Crystal & Space group & Case & Functional & Remark & Result \\
\hline
WC (tungsten carbide) & P$\bar{6}$m2 & WC structure, uniaxial tensile stress along [0001] superimposed on a constant 2 GPa hydrostatic tension, stress and strain measured from the hydrostatically prestressed state & r2SCAN & past the first instability in r2SCAN & transverse strain (perpendicular to the load and to [2-1-10], at 12.5% tensile strain) -1.8 %; transverse strain (perpendicular to the load and to [2-1-10], at 15% tensile strain) -2.0 %; transverse strain (perpendicular to the load and to [2-1-10], at 17.5% tensile strain) -2.3 %; transverse strain (perpendicular to the load and to [2-1-10], at 20% tensile strain) -2.6 %; transverse strain (perpendicular to the load and to [2-1-10], at 22.5% tensile strain) -3.0 %; transverse strain (perpendicular to the load and to [2-1-10], at 25% tensile strain) -3.4 % \\
gaseous GaMe2(StBu) & - & name: (tert-butanethiolato)dimethylgallium & G0W0@ωB97X-D3(BJ)//ωB97X-D3(BJ) & not checked against measurements & binding energy of occupied level 2 (counted from the highest, with levels of like energy grouped) 9.5 eV; binding energy of occupied level 3 (counted from the highest, with levels of like energy grouped) 10.0 eV; binding energy of occupied level 4 (counted from the highest, with levels of like energy grouped) 11.1 eV; binding energy of occupied level 5 (counted from the highest, with levels of like energy grouped) 12.1 eV; binding energy of occupied level 6 (counted from the highest, with levels of like energy grouped) 13.2 eV; binding energy of occupied level 7 (counted from the highest, with levels of like energy grouped) 13.5 eV \\
decomposition of SiBrCl* to SiBr* and Cl* on the Sc/Si-terminated (010) surface of ScSi indexed with c < a < b & - & - & RPBE//rev-vdW-DF2 & not checked against measurements; an adsorbate has partly split & reaction energy (each species adsorbed separately) -1.34 eV \\
aqueous reaction of water with the GeO$_2$ model cluster Ge(OGeH$_3$)$_2$(OH)-OGeH$_3$ that breaks the Ge–O bond & - & associative route in pure H₂O, 3 explicit waters in addition to the reactants & ωB97M-V/SMD//B3LYP-D4 & this method missed its lab check & Gibbs energy of the reactant complex relative to the separated reactants (25 °C) 10.0 kJ/mol; Gibbs energy of the first transition state relative to the separated reactants (Ge-O forms and 2 H transfers, 25 °C) 67.6 kJ/mol; Gibbs energy of the first intermediate relative to the separated reactants (adduct, 25 °C) 35.2 kJ/mol; Gibbs energy of the second intermediate relative to the separated reactants (adduct, 25 °C) 33.9 kJ/mol; Gibbs energy of the second transition state relative to the separated reactants (Ge-O breaks, 25 °C) 34.3 kJ/mol; Gibbs energy of the product complex relative to the separated reactants (25 °C) 21.2 kJ/mol \\
hydroxylated alpha-phase Al$_2$O$_3$ (0001) with 15.3 × 10¹⁴ bridging OH groups per cm² & - & Cl atom (in Cl2Ti; bonded to Ti; accepting an H bond from O; one of 2 alike) of the adsorbed product of the step O-H* + O-TiCl3* → (O)2TiCl2* + HCl (earlier: TiCl4 binds at O-H and loses Cl as HCl), at a coverage of 0.73/nm² & HSE06 ΔSCF on r2SCAN+rVV10 geometries & not checked against measurements; the product may have lower forms & core-level Cl 2p3/2 binding-energy shift (relative to Cl bonded to Ti in gaseous TiCl4) -3.72 eV \\
wurtzite AlN & P63mc & Zn on Al's site next to interstitial H, charge +1, spin 1/2, about Cs symmetry, nucleus: N with 4 Al at 1.89 to 1.91 Å, 2.98 Å from the atom with the most spin, mean of 2 alike & HSE06 & - & isotropic ¹⁴N hyperfine coupling a 1.68 MHz; axial ¹⁴N hyperfine coupling b (A∥ = a + 2b) 2.70 MHz; quadrupole coupling eQVzz/h of ¹⁴N 0.36 MHz; field-gradient asymmetry η 0.21; net spin on the atom (in its Voronoi cell) 0.047 electrons; net s spin on the atom (in its PAW sphere) 0.002 electrons \\
a-In–Ga–Zn–O with cation ratio In:Ga:Zn = 5:1:6 & - & Ga atom (bonded to 4 O; 3.13 Å from the defect) at interstitial H (charge -1; as H on metal; nearest metals In at 1.9 Å, In at 2.1 Å, Zn at 2.7 Å, Zn at 2.9 Å and In at 3.1 Å) & r2SCAN & not checked against measurements; a learned potential made the glass; usually not the lowest form at this charge; without the cell's charged background, about 0.2 eV higher per unit of positive charge; with the core hole its sign may differ & initial-state Ga 1s binding-energy shift (relative to its element's mean in the defect-free film) 0.24 eV; initial-state Ga 1s binding-energy shift (relative to the same atom without the defect) -0.05 eV \\
adsorbate-free CuO(111) & - & ligand transfer O* + Hacac → O-H* + acac*, which hands acac to a top Cu atom (originally bonded to 3 O), 1.39 nm² surface cell & rev-vdW-DF2//r2SCAN+rVV10 & not checked against measurements; its electronic state is in doubt; r2SCAN+rVV10 distorts this crystal's cell & adsorption energy before reaction (negative if bound) -0.82 eV; reaction energy (from the separated reactants to the product) -1.22 eV \\
ZnTe (zinc telluride) & - & gadolinium substitutional on zinc & DD-RSH-CAM & - & distance from the Gd atom to its nearest neighbour, Te (charge +1) 2.92 Å; displacement of the Gd atom from the lattice site (charge +1) 1.91 Å; distance from the Gd atom to its nearest neighbour, Zn (charge 0) 2.89 Å; displacement of the Gd atom from the lattice site (charge 0) 2.29 Å; distance from the Gd atom to its nearest neighbour, Zn (charge -1) 2.86 Å; displacement of the Gd atom from the lattice site (charge -1) 0.28 Å \\
aqueous oxidation of the Si-H bond of SiH2(CH3)-H (a cluster model of hydrogen-rich SiC or SiCO) by peracetic acid & - & with 3 extra water molecules treated explicitly, 1 mol L⁻¹ etchant, oxidation via a multistep mechanism & r2SCAN-D4/SMD//B3LYP-D4 & this method missed its lab check; the change with temperature is unreliable & log10 of the Eyring rate per bond in s⁻¹ (80 °C, 1 mol/L of etchant) -5.9 \\
zinc-blende Si$_{0.5}$Ge$_{0.5}$ & F$\bar{4}$3m & mercury substitutional on silicon, an ordered alloy, charge 0, spin 1, about C3v symmetry, nucleus: Ge with 3 Si at 2.36 to 2.39 Å and 1 Hg at 2.59 Å, with the most spin, mean of 3 alike & DD-PBE0 on HSE06 geometries & the ground state is unsure & net spin on the atom (in its Voronoi cell) 0.197 electrons \\
single Mg atom on freestanding 1T-HfSe$_2$ monolayer with two Se vacancies at nearest sites on opposite faces & - & at its adsorption site & r2SCAN+rVV10 & - & Bader charge of Mg 0.80 e; shortest Mg-Se distance 2.72 Å; shortest Mg-Hf distance 3.05 Å \\
gaseous LaCl3(NMe3)⁻ & - & doublet, anion of: trichloro(trimethylamine)lanthanum & ωB97X-D3(BJ) & - & shortest La-Cl distance (center to ligand) 2.686 Å; longest La-Cl distance (center to ligand) 2.712 Å; La-N distance 2.795 Å; smallest Cl-La-Cl angle 105 degrees; largest Cl-La-Cl angle 123 degrees; smallest Cl-La-N angle 79 degrees \\
ordered Hf$_{0.5}$Zr$_{0.5}$O$_2$ & Pc & scandium substitutional on hafnium paired with an oxygen vacancy, O site, CN = 2 Hf + 2 Zr, ⟨d⟩ = 2.19 Å, M = 1 μB (q = 0) and 0 μB (q = -1), metastable geometry for q = 0 & HISS & this method missed its lab check & transition level above valence band (0/-1) 4.76 eV; transition level below conduction band (0/-1) 1.74 eV \\
Si-terminated CoSi$_2$(111) with 9.0 Cl per nm² preadsorbed plus a further adsorbed Cl atom & - & surface cell area 1.12 nm² & rev-vdW-DF2 & the surface itself rearranges; the layer rearranges into a higher form than its reference, and a lower one may exist; may include a further rebuilding of the surface & net Bader charge on the adsorbate -0.69 e; work function change on adsorption -0.15 eV; highest harmonic wavenumber of the adsorbate 328 cm-1 \\
(111) face of silicon with all top-layer atoms singly terminated by OH & - & etch step (*Si)3Si(OH) + HCl(g) → (*Si)2SiCl(OH) + *SiH (HCl breaking the Si-Si back bond), 1.15 nm² surface cell & rev-vdW-DF2//r2SCAN+rVV10 & r2SCAN+rVV10 missed its lab check on barriers; a higher saddle may lie on the way; a lower path may exist; the saddle covers only a later part of the step; the saddle covers only part of the step & reverse barrier 0.98 eV \\
beta-Ga2O3 & C2/m & Mg on Ga's site next to a vacancy of Ga, on the Ga site with 4 O neighbours at a mean 1.84 Å and the Ga site with 4 O neighbours at a mean 1.84 Å, net spin 2 μB at charge +2 and 1 μB at charge +1 & r2SCAN & the same atoms are lower as another defect; one charge would lose its carrier to a band; such energies were too low in their lab check & vertical emission energy if radiative (electron capture at charge +2) 2.06 eV \\
amorphous Ga-Zn oxide (Ga:Zn = 1:2) & - & Ga atom (bonded to 3 O; to 4 O without the defect; 2.06 Å from the defect) at an O vacancy (charge 0; the missing O was bonded to 3 Ga and 1 Zn; nearest metals Ga at 1.6 Å, Ga at 1.7 Å, Ga at 2.1 Å, Zn at 2.4 Å and Ga at 3.1 Å) & HSE06 on r2SCAN geometries & such values missed their lab check; a learned potential made the glass & quadrupole coupling C_Q of ⁷¹Ga 45.3 MHz \\
Si-Si bond cleavage in SiH$_2$(SiH$_3$)-SiH$_3$ (a cluster model of silicon) by HF$_2$⁻ in aqueous solution & - & no additional explicit waters, 1 M etchant, associative pathway & DLPNO-CCSD(T)/CBS//B3LYP-D4 plus ωB97M-V/SMD solvation & this method missed its lab check; with so few waters the separated reactants lie too high, so the etchant seems too reactive & Gibbs energy of the reactant complex relative to the separated reactants (25 °C) 27.5 kJ/mol; Gibbs energy of the first transition state relative to the separated reactants (Si-F forms, 25 °C) 73.1 kJ/mol; Gibbs energy of the first intermediate relative to the separated reactants (adduct, 25 °C) 57.2 kJ/mol; Gibbs energy of the second intermediate relative to the separated reactants (with the bond broken and a new group on the center, 25 °C) 82.7 kJ/mol; Gibbs energy of the product complex relative to the separated reactants (25 °C) -71.9 kJ/mol \\
rhombohedral YOF & R-3m & vanadium (V, which isn't a vacancy) on Y's site, in the growth that favours it most, with chemical potentials relative to the elements of -0.57 eV for V and -3.81 eV for Y & r2SCAN with HSE06 band edges & not checked against measurements & formation energy with Fermi level at valence band top (charge +2) -4.39 eV; formation energy with Fermi level at valence band top (charge +1) -1.92 eV; formation energy with Fermi level at valence band top (charge 0) 1.26 eV; formation energy with Fermi level at valence band top (charge -1) 6.12 eV; formation energy with Fermi level at valence band top (charge -2) 12.12 eV; formation energy with Fermi level at valence band top (charge -3) 18.44 eV \\
atomic bromine on bare m-ZrO$_2$($\bar{1}$11) & - & surface coverage 0.75 /nm² & r2SCAN+rVV10 & - & shortest bond from adsorbate Br to surface Zr 2.87 Å \\
cuprite Cu$_2$O & - & zinc substitutional on copper paired with a zinc substitutional on copper, most stable configuration of each charge state & DD-r2SCAN & the supercell may bias an open shell's anisotropy; not checked against measurements & lowest principal value of the elastic dipole (positive if it expands the crystal) (charge +1, Fermi level at the valence band top) 2.8 eV; middle principal value of the elastic dipole (positive if it expands the crystal) (charge +1, Fermi level at the valence band top) 3.4 eV; highest principal value of the elastic dipole (positive if it expands the crystal) (charge +1, Fermi level at the valence band top) 4.6 eV \\
gas-phase abstraction from the niobium complex Nb(N(CH$_3$)$_2$)5 by H, yielding Nb(CH$_3$NCH$_2$)(N(CH$_3$)$_2$)4 and H$_2$ & - & - & PBE0-D3(BJ)//ωB97X-D3(BJ) & the same calculation in ωB97M-V missed its lab check on activation energies & activation enthalpy at 298 K (from separated reactants, doublet path) -5.5 kJ/mol \\
bare monoclinic HfO2(001) & - & Xe atom (bonded to Hf of the surface) of reacted XeF2 (split into Xe (on Hf) and 2 × F (on Hf)), coverage 0.95 per nm² & PBEsol ΔSCF on r2SCAN+rVV10 geometries & not checked against measurements; the surface is metastable, as it has a lower form; other products may be lower & core-level Xe 3d5/2 binding-energy shift (relative to Xe bonded to 2 F in gaseous XeF2) -3.84 eV \\
reconstructed F-terminated a-SiO$_2$ surface & - & one impact of a neutral 5 eV O atom, normal incidence, impact line 0.56 Å from a F atom 1.4 Å below the top and 0.92 Å from a Si atom 2.3 Å below the top, slab at 0 K, at peak force on the projectile & r2SCAN molecular dynamics & one trajectory, not a mean; a learned potential made the glass & force on the projectile 13.0 eV/Å; distance from the projectile to the nearest F atom 1.24 Å; depth of the projectile (below the host's highest atom, negative above it) 1.50 Å \\
fluorine interstitial (F_i) in amorphous Ga-Zn oxide with Ga:Zn = 2:1 & - & - & HSE06 (relaxed in HSE06) & a learned potential made the glass; not checked against measurements; a lower hop is often missed; one hop doesn't show how mobile it is & standard deviation over sites of the lowest single-hop barrier (charge -1, F moves to another place) 0.35 eV \\
amorphous In-Ga-Zn oxide (In:Ga:Zn = 2:3:1) & - & O atom (bonded to 2 Ga and 1 Zn; 2.86 Å from the defect) at an O vacancy holding one H (charge +1; as H on metal; the missing O was bonded to 2 In and 2 Ga; nearest metals Ga at 1.9 Å, In at 2.3 Å, Ga at 2.5 Å, In at 2.8 Å and Ga at 3.6 Å) & LAK on r2SCAN geometries & such values missed their lab check; a learned potential made the glass & quadrupole coupling C_Q of ¹⁷O 5.23 MHz \\
mixed H/F-terminated Ge(111), made from the one-H-per-top-Ge-atom surface by replacing 0.8 H per nm² with F & - & reaction H(surface) + 1/2 F2(g) → F(surface) + 1/2 H2(g), 1.25 nm² surface cell & HSE06//r2SCAN+rVV10 & r2SCAN+rVV10 missed its lab check on metals & mean reaction energy (from zero up to this coverage) -3.13 eV \\
MgO & Fm-3m & Li on Mg's site next to N on O's site, charge 0, spin 1, about C2v symmetry & DD-PBE0 on HSE06 geometries & - & net spin on all the Li atoms 0.02 electrons; net spin on all the Mg atoms 0.06 electrons; net spin on all the N atoms 1.62 electrons; net spin on all the O atoms 0.30 electrons \\
HfF$_4$ ($\bar{1}$11) surface & - & reaction Hf(C2H5)4* → Hf vacancy + Hf(C2H5)4(g) at a top Hf atom (originally bonded to 6 F), 1.78 nm² surface cell & RPBE//r2SCAN+rVV10 & not checked against measurements & desorption energy of the etch product -0.73 eV \\
fragmentation of adsorbed SiI$_3$OH into SiI$_3$ and OH adspecies on Si-terminated Mo$_5$Si$_3$(110) & - & - & rev-vdW-DF2 & this method missed its lab check; the path may rise further; only an estimate, as no saddle converged & energy of the transition state relative to the gas-phase reactant -0.83 eV \\
diamond (C) & - & substitutional chlorine atom, spin magnetic moments of 1 and 2 μB in charge states +2 and +1, respectively & HISS & the spin is unsure; the carrier changes its orbital on the way; such barriers missed their lab check, and real ones can be far lower & classical capture barrier from the configuration-coordinate curves (hole capture at charge +1) 2.40 eV; Marcus capture barrier (hole capture at charge +1) 0.16 eV \\